First-principles data

Task: estimate the r²SCAN with spin–orbit coupling result for K3HCl2 [Immm, orthorhombic].
Answer: valence spin splitting 0.00 meV, valence spin splitting coefficient α 0.00 eV Å, conduction spin splitting 0.00 meV and conduction spin splitting coefficient α 0.00 eV Å

Task: estimate the r²SCAN with spin–orbit coupling result for KScH2As2O8 [C2/c, monoclinic].
Answer: valence spin splitting 0.00 meV, valence spin splitting coefficient α 0.00 eV Å, conduction spin splitting 0.00 meV and conduction spin splitting coefficient α 0.00 eV Å

Task: estimate the r²SCAN with spin–orbit coupling result for Sr6Mg7H26 [C2/m].
Answer: valence spin splitting 0.00 meV, valence spin splitting coefficient α 0.00 eV Å, conduction spin splitting 0.00 meV and conduction spin splitting coefficient α 0.00 eV Å

Task: estimate the r²SCAN with spin–orbit coupling result for Sc2SeO6 [P321].
Answer: valence spin splitting 0.00 meV and conduction spin splitting 0.00 meV

Q: What does r²SCAN with spin–orbit coupling give for RbAuSiS3 [C2/m, monoclinic]?
A: The valence spin splitting is 0.00 meV, the valence spin splitting coefficient α is 0.00 eV Å, the conduction spin splitting is 0.00 meV and the conduction spin splitting coefficient α is 0.00 eV Å.

Q: What does r²SCAN with spin–orbit coupling give for Na8Ti5O14 [P-1]?
A: The valence spin splitting is 0.00 meV, the valence spin splitting coefficient α is 0.00 eV Å, the conduction spin splitting is 0.00 meV and the conduction spin splitting coefficient α is 0.00 eV Å.

Q: What does r²SCAN with spin–orbit coupling give for Ca5Mo2N7 [P-1, triclinic]?
A: The valence spin splitting is 0.00 meV, the valence spin splitting coefficient α is 0.00 eV Å, the conduction spin splitting is 0.00 meV and the conduction spin splitting coefficient α is 0.00 eV Å.

Task: estimate the r²SCAN with spin–orbit coupling result for Fr2BeTe2 [Ibam, orthorhombic].
Answer: valence spin splitting 0.00 meV, valence spin splitting coefficient α 0.00 eV Å, conduction spin splitting 0.00 meV and conduction spin splitting coefficient α 0.00 eV Å

Task: estimate the r²SCAN with spin–orbit coupling result for C7H9AuN4S2 [P-1].
Answer: valence spin splitting 0.00 meV, valence spin splitting coefficient α 0.00 eV Å, conduction spin splitting 0.00 meV and conduction spin splitting coefficient α 0.00 eV Å

Task: estimate the r²SCAN with spin–orbit coupling result for Ca4P6O19 [P-1, triclinic].
Answer: valence spin splitting 0.00 meV, valence spin splitting coefficient α 0.00 eV Å, conduction spin splitting 0.00 meV and conduction spin splitting coefficient α 0.00 eV Å

Q: What does r²SCAN with spin–orbit coupling give for pyrite-type PtP2?
A: The valence spin splitting is 0.00 meV, the valence spin splitting coefficient α is 0.00 eV Å, the conduction spin splitting is 0.00 meV and the conduction spin splitting coefficient α is 0.00 eV Å.

Task: estimate the r²SCAN with spin–orbit coupling result for SnS2 [R-3m, rhombohedral].
Answer: valence spin splitting 0.00 meV, valence spin splitting coefficient α 0.00 eV Å, conduction spin splitting 0.00 meV and conduction spin splitting coefficient α 0.00 eV Å